| Compound | Space group | System | Theory | Remark | Result |
|---|---|---|---|---|---|
| amorphous In-Zn-O with In:Zn = 2:1 | - | O atom (bonded to 3 In; 2.78 Å from the defect) at an O vacancy holding one H (charge -1; as H on metal; the missing O was bonded to 2 In and 1 Zn; nearest metals In at 1.4 Å, In at 2.0 Å, Zn at 3.1 Å, Zn at 3.2 Å and In at 3.7 Å) | LAK on r2SCAN geometries | such values missed their lab check; a learned potential made the glass; metals trap two of the electrons, and in HSE06 such forms are almost never as stable as charge +1; includes a lasting rearrangement of the glass | C_Q (e²qQ/h) of ¹⁷O 4.97 MHz |
| amorphous Ga-Zn-O with Ga:Zn = 2:1 | - | Zn atom (bonded to 4 O; 3.40 Å from the defect) at an O vacancy holding two H (charge +2; as one H on metal and a hydroxyl; the missing O was bonded to 2 Ga and 1 Zn; nearest metals Ga at 1.7 Å, Zn at 2.0 Å, Ga at 2.5 Å, Zn at 2.9 Å and Ga at 3.1 Å) | LAK on r2SCAN geometries | such values missed their lab check; a learned potential made the glass; includes a lasting rearrangement of the glass | ⁶⁷Zn NQCC (C_Q) -21.6 MHz |
| cobalt disilicide (CoSi2) | Fm-3m, #225 | indium diffusion via vacancies, on the Si sublattice, in a pair with one Si vacancy | DFT (r2SCAN) | not checked against measurements; may not be converged with the cell's size; the host rearranges differently round the pair and the lone vacancy | E_b(solute–vacancy), with E_b > 0 for attraction 0.62 eV |
| ordered Mg0.125Zn0.875Se | F-43m, #216 | phosphorus-for-magnesium substitution (P_Mg), ordered alloy | r2SCAN with HSE06 band edges | the host's gap may be too narrow | donor level (+1/0) above E_v 1.65 eV; donor level (+1/0) below E_c 0.84 eV; acceptor level (0/−1) above E_v 2.19 eV; acceptor level (0/−1) below E_c 0.30 eV |
| SiO2/Si0.75Ge0.25(001) system with the in-plane lattice parameter fixed to that of Si | - | interstitial H (charge +1; 4.8 Å into the amorphous SiO2 from the interface; nearest its centre are H at 0.0 Å, O at 1.0 Å and O at 1.4 Å) in a stack | PBEsol on HSE06 geometries | atoms' shifts narrowly missed their lab check; one small model of the interface; the alloy is an ordered stand-in | defect-induced initial-state Si 2p core-level shift for one atom 2.5 Å from the defect center 1.11 eV; defect-induced initial-state O 1s core-level shift for one atom 2.7 Å from the defect center 1.09 eV; defect-induced initial-state O 1s core-level shift for one atom 2.8 Å from the defect center 0.96 eV; defect-induced initial-state O 1s core-level shift for one atom 3.0 Å from the defect center 0.81 eV; defect-induced initial-state Si 2p core-level shift for one atom 3.1 Å from the defect center 0.84 eV; defect-induced initial-state O 1s core-level shift for one atom 3.2 Å from the defect center 1.02 eV |
| gaseous Ru(C9H5F3N3)2(CO)2 (C9H5F3N3 has SMILES FC(F)(F)c1cc(-c2ccccn2)[n-]n1) | - | from the crystal with space group Pbca, 8 formula units per primitive cell | rev-vdW-DF2 | - | dipole moment 10.30 D; average Ru-C bond distance 1.877 angstrom; average Ru-N bond distance 2.098 angstrom |
| amorphous Ga-Zn-O with Ga:Zn = 1:1 | - | O atom (bonded to 3 Zn at 1.89 to 1.91 Å), melt-quench model no. 3, without defects | r2SCAN with semicore states | such values missed their lab check; a learned potential made the glass | C_Q (e²qQ/h) of ¹⁷O 5.20 MHz |
| gas-phase dissociative ionization e⁻ + YH(tBu)2 → Y(tBu)2 + H⁺ + 2 e⁻ | - | - | B2GP-PLYP-D3(BJ)//ωB97X-D3(BJ) | not checked against measurements | 0 K thermochemical limit for the reaction 16.58 eV |